DFT results

Formula, Symmetry, Functional, Result
Zr2N2O, "I4/mmm, no. 139", hybrid DFT (HSE06), stiffness matrix element C33 285.6 GPa; stiffness matrix element C44 19.94 GPa; ν_VRH 0.377; polycrystalline longitudinal elastic wave velocity v_l 7.158 km/s; polycrystalline transverse sound velocity 3.179 km/s; Debye temperature from elastic constants 410.5 K
LaMgPtGe2, "I-4m2, no. 119", DFT (PBEsol), "stiffness matrix element C33 172.1 GPa; stiffness matrix element C44 67.96 GPa; isotropically averaged Drude plasma energy 3.697 eV; Drude plasma frequency for light polarized in the basal plane 3.899 eV; c-axis Drude plasma frequency 3.256 eV; bulk resistivity × MFP, directional mean 23.57 10⁻¹⁶ Ω m²"
NbMo3S4Se2Te2, "P3m1, no. 156", r2SCAN+D3(BJ), stiffness matrix element C33 56.41 GPa; stiffness matrix element C44 15.55 GPa; ν_VRH 0.252
BaSnV2O8, P-3m1, HISS+SOC, stiffness matrix element C33 99.70 GPa; stiffness matrix element C44 28.40 GPa; ν_VRH 0.314; polycrystalline longitudinal elastic wave velocity v_l 5.380 km/s; polycrystalline transverse sound velocity 2.801 km/s; Debye temperature from elastic constants 369.5 K
Zr2VMo2, R-3m, DFT (PBEsol), stiffness matrix element C33 240.7 GPa; stiffness matrix element C44 57.27 GPa; ν_VRH 0.393; polycrystalline longitudinal elastic wave velocity v_l 4.986 km/s; polycrystalline transverse sound velocity 2.097 km/s; Debye temperature from elastic constants 274.8 K
Sn2ZrS3Te3, "P3m1, no. 156", rVV10, stiffness matrix element C33 34.87 GPa; stiffness matrix element C44 7.14 GPa; ν_VRH 0.317
Ga5Al3Sb8, "P3m1, no. 156", DFT (PBEsol), stiffness matrix element C33 113.0 GPa; stiffness matrix element C44 23.64 GPa; ν_VRH 0.261; estimated Vickers hardness (empirical correlation) 4.507 GPa; polycrystalline longitudinal elastic wave velocity v_l 4.268 km/s; polycrystalline transverse sound velocity 2.427 km/s
Cs2CaCdBi2, "P-4m2, no. 115", N12, stiffness matrix element C33 15.87 GPa; stiffness matrix element C44 5.01 GPa; ν_VRH 0.246; polycrystalline longitudinal elastic wave velocity v_l 2.088 km/s; polycrystalline transverse sound velocity 1.212 km/s; Debye temperature from elastic constants 115.7 K
Y3Hg2Ga, "P4/mmm, no. 123", DFT (PBEsol), stiffness matrix element C33 96.09 GPa; stiffness matrix element C44 46.28 GPa; ν_VRH 0.317; polycrystalline longitudinal elastic wave velocity v_l 3.643 km/s; polycrystalline transverse sound velocity 1.886 km/s; Debye temperature from elastic constants 218.6 K
La2PtGa, "P4/mmm, no. 123", DFT (PBEsol), "stiffness matrix element C33 79.05 GPa; stiffness matrix element C44 20.37 GPa; isotropically averaged Drude plasma energy 4.101 eV; Drude plasma frequency for light polarized in the basal plane 4.066 eV; c-axis Drude plasma frequency 4.170 eV; bulk resistivity × MFP, directional mean 15.76 10⁻¹⁶ Ω m²"
Ta3TiVN5, P3m1, DFT (PBEsol), stiffness matrix element C33 844.3 GPa; stiffness matrix element C44 210.5 GPa; ν_VRH 0.218; polycrystalline longitudinal elastic wave velocity v_l 7.405 km/s; polycrystalline transverse sound velocity 4.447 km/s; Debye temperature from elastic constants 679.8 K
VFe4AlSi2, "R-3m, no. 166", HISS, stiffness matrix element C33 578.9 GPa; stiffness matrix element C44 211.4 GPa; ν_VRH 0.206; polycrystalline longitudinal elastic wave velocity v_l 8.958 km/s; polycrystalline transverse sound velocity 5.454 km/s; Debye temperature from elastic constants 823.7 K
CaGaP, P4/nmm, DFT (PBEsol), stiffness matrix element C33 113.9 GPa; stiffness matrix element C44 17.81 GPa; ν_VRH 0.243; polycrystalline longitudinal elastic wave velocity v_l 4.924 km/s; polycrystalline transverse sound velocity 2.868 km/s; Debye temperature from elastic constants 335.6 K
MoRu2RhAl2, "P4mm, no. 99", DFT (PBEsol), "stiffness matrix element C33 306.9 GPa; stiffness matrix element C44 151.3 GPa; isotropically averaged Drude plasma energy 5.386 eV; Drude plasma frequency for light polarized in the basal plane 6.247 eV; c-axis Drude plasma frequency 2.995 eV; bulk resistivity × MFP, directional mean 9.728 10⁻¹⁶ Ω m²"
AuAlTe2, R-3m, DFT (PBEsol), stiffness matrix element C33 214.7 GPa; stiffness matrix element C44 2.89 GPa; ν_VRH 0.391
Sr2NaLaIr, "P4/mmm, no. 123", DFT (PBEsol), "stiffness matrix element C33 99.79 GPa; stiffness matrix element C44 13.71 GPa; isotropically averaged Drude plasma energy 2.869 eV; Drude plasma frequency for light polarized in the basal plane 2.873 eV; c-axis Drude plasma frequency 2.860 eV; bulk resistivity × MFP, directional mean 28.78 10⁻¹⁶ Ω m²"